Relaxed structures from a DFT study of Ge on Al's site at the 1/2⟨110⟩ 60° dislocation in Al (Fm-3m)

They can include metastable forms and reference structures, such as a clean host or a free molecule. Learned potentials proposed many of the starting structures, and made any amorphous part.

The defect in the dipole's cell (Al629Ge), relaxed in PBEsol with the first 423 atoms held:
630
Lattice="43.3893 0 -0.7098 1.2841 27.7781 0.7352 0 0 8.5178" pbc="T T T"
Al 42.283 10.453 -0.291
Al 39.009 12.646 -0.262
Al 27.617 3.15 -0.191
Al 22.583 3.271 -0.233
Al 24.313 5.518 -0.17
Al 40.767 8.048 -0.192
Al 37.442 10.248 -0.186
Al 36.067 0.99 -0.058
Al 32.639 3.179 -0.118
Al 37.671 3.33 -0.068
Al 29.294 5.449 -0.14
Al 34.268 5.519 -0.109
Al 39.254 5.678 -0.104
Al 26.018 7.792 -0.125
Al 30.944 7.769 -0.119
Al 21.109 7.94 -0.125
Al 35.867 7.873 -0.133
Al 41.154 1.187 -0.003
Al 42.734 3.523 -0.03
Al 2.209 8.272 0.344
Al 3.698 10.674 0.251
Al 0.896 5.864 0.652
Al 2.873 1.386 0.794
Al 4.491 3.717 0.83
Al 39.265 24.295 0.781
Al 44.328 24.488 0.819
Al 40.845 26.63 0.753
Al 41.233 19.77 0.943
Al 42.745 22.14 0.854
Al 8.019 1.49 0.991
Al 42.991 15.171 1.014
Al 39.718 17.365 1.043
Al 18.273 1.177 1.109
Al 13.153 1.408 1.09
Al 9.747 3.768 1.118
Al 6.125 5.994 1.135
Al 41.42 12.756 1.096
Al 38.171 14.949 1.142
Al 25.104 3.194 1.203
Al 20.053 3.373 1.179
Al 14.944 3.61 1.175
Al 21.814 5.596 1.242
Al 43.195 8.152 1.166
Al 39.868 10.345 1.187
Al 36.594 12.546 1.214
Al 33.527 0.907 1.316
Al 30.129 3.143 1.265
Al 35.153 3.246 1.332
Al 26.805 5.466 1.262
Al 31.78 5.468 1.298
Al 36.758 5.592 1.316
Al 16.768 5.804 1.251
Al 41.759 5.77 1.322
Al 11.492 6.012 1.274
Al 28.48 7.762 1.299
Al 33.406 7.808 1.298
Al 23.559 7.853 1.292
Al 18.676 8.045 1.302
Al 38.322 7.954 1.264
Al 13.914 8.303 1.338
Al 35.008 10.167 1.269
Al 38.609 1.086 1.392
Al 40.196 3.424 1.367
Al 9.278 8.399 1.398
Al 15.6 10.571 1.396
Al 17.28 12.84 1.433
Al 10.841 10.766 1.463
Al 12.485 13.056 1.479
Al 14.131 15.335 1.505
Al 9.285 15.421 1.545
Al 15.8 17.611 1.541
Al 2.543 26.828 1.519
Al 4.59 8.361 1.597
Al 6.091 10.733 1.584
Al 7.673 13.087 1.55
Al 4.438 15.35 1.617
Al 1.169 17.57 1.647
Al 6.042 17.709 1.586
Al 10.927 17.733 1.557
Al 2.744 19.945 1.594
Al 12.593 20.028 1.586
Al 7.667 20.05 1.58
Al 4.342 22.299 1.57
Al 14.298 22.302 1.631
Al 9.317 22.37 1.6
Al 5.97 24.639 1.578
Al 7.621 26.969 1.622
Al 2.851 12.971 1.67
Al 16.026 24.549 1.694
Al 10.992 24.67 1.651
Al 12.698 26.944 1.728
Al 1.298 10.569 1.763
Al 17.784 26.762 1.766
Al 1.9 3.621 2.147
Al 38.295 26.529 2.14
Al 0.314 1.288 2.159
Al 3.465 5.945 2.217
Al 41.802 24.394 2.223
Al 43.389 26.731 2.198
Al 5.437 1.463 2.298
Al 43.678 19.864 2.326
Al 40.24 22.048 2.268
Al 7.12 3.751 2.441
Al 43.83 12.869 2.449
Al 42.132 17.473 2.403
Al 38.805 19.665 2.425
Al 15.714 1.298 2.523
Al 10.59 1.477 2.476
Al 42.283 10.453 2.548
Al 40.58 15.061 2.495
Al 27.617 3.15 2.649
Al 22.583 3.271 2.606
Al 17.508 3.488 2.596
Al 12.357 3.721 2.583
Al 40.767 8.048 2.648
Al 39.009 12.646 2.577
Al 32.639 3.179 2.722
Al 29.294 5.449 2.7
Al 24.312 5.518 2.669
Al 34.268 5.519 2.73
Al 19.304 5.694 2.663
Al 39.254 5.678 2.736
Al 14.176 5.92 2.684
Al 8.78 6.023 2.666
Al 26.018 7.792 2.714
Al 30.943 7.769 2.72
Al 21.109 7.94 2.714
Al 35.867 7.873 2.706
Al 16.274 8.166 2.736
Al 37.442 10.248 2.653
Al 36.067 0.99 2.781
Al 41.154 1.187 2.837
Al 37.671 3.33 2.771
Al 42.734 3.523 2.809
Al 11.592 8.408 2.785
Al 17.988 10.436 2.791
Al 13.221 10.698 2.846
Al 6.946 8.365 2.88
Al 8.466 10.761 2.934
Al 14.886 12.964 2.875
Al 10.078 13.096 2.929
Al 11.711 15.399 2.942
Al 5.264 13.044 3.023
Al 6.861 15.402 2.995
Al 3.602 17.651 3.031
Al 8.484 17.739 2.988
Al 13.367 17.689 2.969
Al 5.204 20.01 3.003
Al 15.051 19.967 3.008
Al 10.131 20.057 3.002
Al 1.852 22.226 2.984
Al 6.83 22.35 3.002
Al 11.806 22.353 3.037
Al 3.457 24.572 2.968
Al 8.481 24.676 3.034
Al 5.082 26.911 2.983
Al 3.698 10.674 3.091
Al 2.017 15.271 3.087
Al 13.506 24.626 3.097
Al 10.161 26.978 3.105
Al 2.209 8.272 3.184
Al 15.237 26.868 3.173
Al 0.896 5.864 3.491
Al 2.873 1.386 3.633
Al 39.265 24.295 3.62
Al 40.845 26.63 3.592
Al 4.491 3.717 3.669
Al 42.745 22.14 3.694
Al 44.328 24.488 3.658
Al 8.019 1.49 3.83
Al 41.233 19.77 3.782
Al 18.273 1.177 3.948
Al 13.153 1.408 3.929
Al 41.42 12.756 3.935
Al 42.991 15.171 3.853
Al 39.718 17.365 3.882
Al 25.104 3.194 4.042
Al 20.053 3.373 4.018
Al 14.944 3.61 4.014
Al 9.747 3.768 3.958
Al 6.125 5.994 3.974
Al 43.195 8.152 4.005
Al 39.868 10.345 4.027
Al 38.171 14.949 3.981
Al 30.129 3.143 4.105
Al 26.805 5.466 4.102
Al 31.78 5.468 4.137
Al 21.814 5.596 4.082
Al 16.768 5.804 4.09
Al 11.492 6.012 4.114
Al 28.48 7.762 4.138
Al 33.406 7.808 4.137
Al 23.559 7.853 4.131
Al 18.676 8.045 4.142
Al 38.322 7.954 4.104
Al 35.008 10.167 4.108
Al 36.594 12.546 4.053
Al 33.527 0.907 4.155
Al 38.609 1.086 4.231
Al 35.153 3.246 4.171
Al 40.196 3.424 4.206
Al 36.758 5.592 4.155
Al 41.759 5.77 4.161
Al 13.914 8.303 4.177
Al 9.278 8.399 4.238
Al 15.6 10.571 4.235
Al 10.841 10.766 4.302
Al 17.28 12.84 4.272
Al 12.485 13.056 4.318
Al 14.131 15.335 4.344
Al 4.59 8.361 4.436
Al 6.091 10.733 4.423
Al 7.673 13.087 4.389
Al 9.285 15.421 4.384
Al 15.8 17.611 4.38
Al 6.042 17.709 4.425
Al 10.927 17.733 4.397
Al 2.744 19.945 4.433
Al 12.593 20.028 4.425
Al 7.667 20.05 4.419
Al 4.342 22.299 4.409
Al 9.317 22.37 4.44
Al 5.97 24.639 4.417
Al 2.543 26.828 4.358
Al 2.851 12.971 4.509
Al 4.438 15.35 4.456
Al 1.169 17.57 4.487
Al 14.298 22.302 4.47
Al 16.026 24.549 4.533
Al 10.992 24.67 4.49
Al 7.621 26.969 4.461
Al 1.298 10.569 4.602
Al 17.784 26.762 4.605
Al 12.698 26.944 4.567
Al 0.314 1.288 4.998
Al 1.9 3.621 4.986
Al 38.295 26.529 4.98
Al 43.389 26.731 5.037
Al 5.437 1.463 5.137
Al 3.465 5.945 5.056
Al 40.24 22.048 5.107
Al 41.802 24.394 5.062
Al 42.132 17.473 5.243
Al 43.678 19.864 5.165
Al 10.59 1.477 5.316
Al 7.12 3.751 5.281
Al 43.83 12.869 5.289
Al 40.58 15.061 5.334
Al 38.805 19.665 5.265
Al 15.714 1.298 5.362
Al 22.583 3.271 5.445
Al 17.508 3.488 5.436
Al 12.357 3.721 5.422
Al 42.283 10.453 5.387
Al 39.009 12.646 5.417
Al 27.617 3.15 5.488
Al 29.294 5.449 5.539
Al 24.312 5.518 5.508
Al 19.304 5.694 5.502
Al 14.176 5.92 5.523
Al 8.78 6.023 5.506
Al 35.867 7.873 5.545
Al 40.767 8.048 5.487
Al 37.442 10.248 5.493
Al 36.067 0.99 5.62
Al 32.639 3.179 5.561
Al 37.671 3.33 5.61
Al 42.734 3.523 5.648
Al 34.268 5.519 5.57
Al 39.254 5.678 5.575
Al 26.018 7.792 5.553
Al 30.944 7.769 5.56
Al 21.109 7.94 5.553
Al 16.274 8.166 5.576
Al 11.592 8.408 5.624
Al 17.988 10.436 5.63
Al 41.154 1.187 5.676
Al 6.946 8.365 5.72
Al 13.221 10.698 5.685
Al 14.886 12.964 5.714
Al 8.466 10.761 5.773
Al 10.078 13.096 5.768
Al 6.861 15.402 5.835
Al 11.711 15.399 5.781
Al 8.484 17.739 5.827
Al 13.367 17.689 5.809
Al 5.204 20.01 5.842
Al 15.051 19.967 5.847
Al 10.131 20.057 5.841
Al 1.852 22.226 5.823
Al 6.83 22.35 5.841
Al 3.457 24.572 5.807
Al 5.082 26.911 5.823
Al 3.698 10.674 5.93
Al 5.264 13.044 5.863
Al 2.017 15.271 5.926
Al 3.602 17.651 5.871
Al 11.806 22.353 5.877
Al 13.506 24.626 5.936
Al 8.481 24.676 5.873
Al 10.161 26.978 5.945
Al 2.209 8.272 6.023
Al 15.237 26.868 6.012
Al 0.896 5.864 6.33
Al 40.845 26.63 6.432
Al 2.873 1.386 6.472
Al 4.491 3.717 6.508
Al 42.745 22.14 6.533
Al 39.265 24.295 6.459
Al 44.328 24.488 6.497
Al 41.233 19.77 6.622
Al 8.019 1.49 6.669
Al 42.991 15.171 6.692
Al 39.718 17.365 6.722
Al 18.273 1.177 6.787
Al 13.153 1.408 6.769
Al 9.747 3.768 6.797
Al 6.125 5.994 6.814
Al 43.195 8.152 6.845
Al 41.42 12.756 6.775
Al 38.171 14.949 6.82
Al 30.129 3.143 6.944
Al 25.104 3.194 6.882
Al 20.053 3.373 6.858
Al 14.944 3.61 6.853
Al 26.805 5.466 6.941
Al 21.814 5.596 6.921
Al 16.768 5.804 6.929
Al 38.322 7.954 6.943
Al 35.008 10.167 6.948
Al 39.868 10.345 6.866
Al 36.594 12.546 6.893
Al 33.527 0.907 6.995
Al 35.153 3.246 7.01
Al 40.196 3.424 7.046
Al 31.78 5.468 6.976
Al 36.758 5.592 6.995
Al 41.759 5.77 7
Al 11.493 6.012 6.953
Al 28.48 7.762 6.977
Al 33.406 7.808 6.976
Al 23.559 7.853 6.971
Al 18.676 8.045 6.981
Al 13.914 8.303 7.016
Al 38.609 1.086 7.071
Al 9.278 8.399 7.077
Al 15.6 10.571 7.074
Al 10.841 10.766 7.142
Al 17.28 12.84 7.112
Al 7.673 13.087 7.228
Al 12.485 13.056 7.157
Al 14.131 15.335 7.183
Al 9.285 15.421 7.223
Al 15.8 17.611 7.219
Al 10.927 17.733 7.236
Al 4.342 22.299 7.248
Al 2.543 26.828 7.197
Al 4.59 8.361 7.275
Al 6.091 10.733 7.262
Al 2.851 12.971 7.348
Al 4.438 15.35 7.295
Al 1.169 17.57 7.326
Al 6.042 17.709 7.265
Al 2.744 19.945 7.273
Al 12.593 20.028 7.264
Al 7.667 20.05 7.258
Al 14.298 22.302 7.31
Al 9.317 22.37 7.279
Al 5.97 24.639 7.256
Al 10.992 24.67 7.33
Al 7.621 26.969 7.301
Al 1.298 10.569 7.442
Al 16.026 24.549 7.372
Al 17.784 26.762 7.445
Al 12.698 26.944 7.406
Al 0.314 1.288 7.838
Al 1.9 3.621 7.826
Al 38.295 26.529 7.819
Al 3.465 5.945 7.895
Al 40.24 22.048 7.947
Al 41.802 24.394 7.901
Al 43.389 26.731 7.876
Al 5.437 1.463 7.977
Al 43.678 19.864 8.005
Al 7.12 3.751 8.12
Al 43.83 12.869 8.128
Al 42.132 17.473 8.082
Al 38.805 19.665 8.104
Al 15.714 1.298 8.202
Al 10.59 1.477 8.155
Al 40.58 15.061 8.174
Al 17.508 3.488 8.275
Al 12.357 3.721 8.262
Al 19.304 5.694 8.341
Al 8.78 6.023 8.345
Al 14.176 5.92 8.362
Al 16.274 8.166 8.415
Al 11.592 8.408 8.464
Al 17.988 10.436 8.47
Al 13.221 10.698 8.524
Al 6.946 8.365 8.559
Al 8.466 10.761 8.613
Al 14.886 12.964 8.553
Al 10.078 13.096 8.607
Al 11.711 15.399 8.621
Al 13.367 17.689 8.648
Al 3.457 24.572 8.647
Al 5.264 13.044 8.702
Al 6.861 15.402 8.674
Al 3.602 17.651 8.71
Al 8.484 17.739 8.667
Al 5.204 20.01 8.681
Al 15.051 19.967 8.687
Al 10.131 20.057 8.68
Al 1.852 22.226 8.663
Al 6.83 22.35 8.681
Al 11.806 22.353 8.716
Al 8.481 24.676 8.713
Al 5.082 26.911 8.662
Al 2.017 15.271 8.766
Al 13.506 24.626 8.776
Al 10.161 26.978 8.784
Al 15.237 26.868 8.852
Al 25.913 0.877 -0.266
Al 20.827 1.058 -0.304
Al 30.99 0.851 -0.161
Al 34.174 12.469 -0.156
Al 27.685 10.085 -0.097
Al 32.569 10.109 -0.125
Al 22.81 10.209 -0.08
Al 29.327 12.395 -0.085
Al 30.935 14.735 -0.09
Al 24.479 12.483 -0.045
Al 26.127 14.755 -0.019
Al 29.323 19.435 0.071
Al 24.703 19.518 0.129
Al 27.13 21.819 0.208
Al 32.484 21.826 0.325
Al 28.871 24.059 0.35
Al 23.671 24.208 0.29
Al 25.458 26.412 0.373
Al 30.594 26.332 0.473
Al 34.12 24.101 0.632
Al 35.738 26.432 0.667
Al 37.713 21.954 0.809
Al 23.372 0.952 1.128
Al 36.4 19.547 1.117
Al 28.45 0.843 1.197
Al 34.912 17.144 1.209
Al 25.243 10.13 1.331
Al 30.128 10.079 1.312
Al 31.752 12.417 1.304
Al 33.346 14.776 1.277
Al 20.391 10.315 1.352
Al 26.901 12.417 1.357
Al 22.07 12.587 1.393
Al 28.534 14.72 1.369
Al 23.728 14.86 1.425
Al 25.393 17.128 1.45
Al 30.142 17.062 1.364
Al 31.665 19.454 1.417
Al 18.94 15.113 1.468
Al 20.625 17.383 1.509
Al 27.018 19.417 1.543
Al 22.338 19.652 1.562
Al 17.503 19.881 1.587
Al 29.833 21.802 1.644
Al 24.45 21.898 1.62
Al 19.309 22.126 1.639
Al 26.258 24.106 1.723
Al 21.104 24.331 1.705
Al 28.024 26.346 1.828
Al 22.897 26.521 1.779
Al 31.492 24.07 1.862
Al 33.175 26.357 2.003
Al 35.144 21.874 2.086
Al 36.709 24.197 2.154
Al 20.827 1.058 2.534
Al 37.312 17.249 2.538
Al 25.912 0.877 2.574
Al 35.76 14.847 2.631
Al 30.989 0.85 2.679
Al 27.685 10.084 2.742
Al 32.569 10.11 2.714
Al 34.174 12.468 2.683
Al 30.939 14.732 2.749
Al 32.52 17.085 2.716
Al 34.019 19.457 2.704
Al 22.811 10.209 2.759
Al 29.327 12.394 2.754
Al 24.48 12.484 2.794
Al 19.672 12.708 2.831
Al 26.127 14.765 2.819
Al 27.772 17.046 2.831
Al 21.333 14.98 2.867
Al 16.541 15.236 2.907
Al 23.014 17.249 2.904
Al 18.221 17.507 2.947
Al 29.342 19.419 2.9
Al 24.689 19.517 2.967
Al 19.936 19.776 2.998
Al 27.123 21.818 3.04
Al 21.849 22.015 3.05
Al 16.797 22.224 3.058
Al 23.669 24.207 3.129
Al 18.559 24.447 3.122
Al 32.481 21.825 3.164
Al 28.867 24.057 3.191
Al 25.458 26.413 3.213
Al 20.338 26.643 3.192
Al 30.595 26.331 3.312
Al 34.118 24.1 3.472
Al 35.737 26.432 3.507
Al 37.713 21.954 3.648
Al 28.449 0.843 4.035
Al 23.373 0.952 3.968
Al 34.912 17.144 4.05
Al 36.401 19.546 3.957
Al 31.751 12.417 4.144
Al 33.347 14.775 4.117
Al 25.243 10.131 4.169
Al 30.128 10.079 4.151
Al 20.392 10.314 4.192
Al 26.9 12.418 4.195
Al 22.07 12.585 4.231
Al 28.534 14.718 4.209
Al 30.146 17.056 4.199
Al 23.727 14.858 4.265
Al 18.94 15.112 4.307
Al 25.392 17.123 4.294
Al 20.625 17.383 4.348
Al 27.023 19.402 4.328
Al 31.666 19.455 4.261
Al 22.337 19.652 4.406
Al 17.503 19.881 4.425
Al 29.826 21.797 4.481
Al 24.45 21.897 4.462
Al 19.309 22.126 4.477
Al 21.105 24.331 4.544
Al 26.257 24.106 4.562
Al 22.897 26.521 4.618
Al 31.489 24.068 4.702
Al 28.023 26.346 4.667
Al 33.173 26.355 4.843
Al 35.146 21.874 4.925
Al 36.71 24.197 4.993
Al 25.913 0.878 5.413
Al 20.826 1.058 5.374
Al 37.313 17.248 5.378
Al 30.99 0.85 5.518
Al 34.174 12.469 5.523
Al 35.76 14.848 5.47
Al 34.019 19.457 5.544
Al 27.685 10.085 5.582
Al 32.569 10.11 5.554
Al 22.81 10.208 5.598
Al 29.328 12.396 5.594
Al 24.478 12.483 5.633
Al 30.936 14.735 5.59
Al 32.515 17.089 5.557
Al 19.671 12.708 5.671
Al 26.126 14.755 5.658
Al 21.333 14.981 5.706
Al 16.541 15.236 5.746
Al 27.771 17.036 5.661
Al 23.011 17.25 5.744
Al 29.328 19.418 5.731
Al 18.22 17.507 5.786
Al 24.703 19.512 5.799
Al 19.936 19.775 5.839
Al 27.118 21.81 5.872
Al 21.847 22.015 5.889
Al 16.797 22.225 5.897
Al 32.483 21.823 6.002
Al 28.866 24.056 6.028
Al 23.671 24.21 5.966
Al 18.559 24.447 5.961
Al 20.338 26.643 6.032
Al 25.459 26.413 6.054
Al 30.592 26.331 6.152
Al 34.119 24.1 6.311
Al 35.737 26.432 6.346
Al 37.714 21.954 6.488
Al 23.372 0.953 6.806
Al 36.402 19.546 6.796
Al 28.449 0.842 6.874
Al 34.911 17.145 6.888
Al 25.243 10.131 7.009
Al 30.128 10.079 6.991
Al 20.391 10.313 7.031
Al 26.901 12.413 7.036
Al 31.75 12.418 6.983
Al 28.532 14.717 7.048
Al 33.345 14.777 6.956
Al 30.133 17.066 7.045
Al 22.069 12.583 7.071
Al 23.724 14.853 7.103
Al 18.941 15.113 7.146
Al 25.386 17.098 7.129
Al 31.653 19.457 7.1
Al 20.624 17.384 7.187
Ge 27.022 19.421 7.19
Al 22.346 19.651 7.242
Al 17.502 19.881 7.265
Al 29.843 21.804 7.317
Al 24.423 21.901 7.299
Al 19.31 22.126 7.317
Al 26.258 24.091 7.401
Al 21.105 24.332 7.383
Al 31.494 24.071 7.54
Al 28.019 26.344 7.505
Al 22.898 26.521 7.458
Al 33.175 26.357 7.682
Al 35.146 21.873 7.764
Al 36.71 24.197 7.832
Al 37.313 17.248 8.217
Al 35.759 14.848 8.309
Al 32.514 17.09 8.394
Al 34.018 19.458 8.38
Al 19.672 12.708 8.51
Al 21.333 14.982 8.546
Al 27.766 17.044 8.519
Al 16.542 15.236 8.586
Al 23.014 17.25 8.581
Al 18.22 17.507 8.626
Al 19.936 19.775 8.675
Al 21.846 22.015 8.73
Al 16.797 22.225 8.737
Al 18.559 24.447 8.8
Al 20.339 26.643 8.87
